Simulation summary

[DFT-r2SCAN] Ba2Pt4Zn5 (space group Fmmm, no. 69): Ba 5d PDOS at E_F (states/eV/Ba atom) = 0.43, Pt 5d PDOS at E_F (states/eV/Pt atom) = 0.12, Zn 3d PDOS at E_F (states/eV/Zn atom) = 0.006
[DFT-r2SCAN] Mg3Rh5B2 (space group P4/mbm, no. 127): (ρλ)_max (worst transport axis) = 24.5 ×10⁻¹⁶ Ω m²
[DFT-r2SCAN] Cs2KPbF8 (space group P2/m, no. 10): spontaneous magnetization = 0.045 T
[DFT-r2SCAN] Y5Mn2C7 (space group Cmmm, no. 65): C44 = 106 GPa, C55 = 28.3 GPa, C66 = 44.1 GPa
[DFT-r2SCAN] Heusler Co2NbAl: imaginary part of the interband dielectric function at 3 eV = 35, imaginary part of the interband dielectric function at 5 eV = 8.5
[DFT-r2SCAN] AlSbO4 (space group Cmmm): conduction-band density-of-states effective mass = 0.32 m_0, 300 K effective density of conduction-band states N_C = 4.5e+18 per cm³, energy offset of the second conduction band from the first = 3.59 eV, valence-band hole effective mass = 1.4 m_0, density-of-states mass m_d* for holes = 1.4 m_0, effective valence band density of states (300 K) = 4e+19 per cm³
[DFT-r2SCAN] Y4PtGe8 (space group Pmm2, no. 25): bare plasma frequency ω_pl = 4.15 eV, Fermi-surface rms average of v_F = 6.64 ×10⁵ m/s, λ × ρ_0 = 20.3 ×10⁻¹⁶ Ω m², plasma frequency along the direction where it is lowest = 2.02 eV, highest plasma frequency ω_p in any direction = 5.01 eV, best-axis ρλ = 14.4 ×10⁻¹⁶ Ω m²
[DFT-r2SCAN] Eu(OH)At (space group Pnma): volume = 22.9 Å^3/atom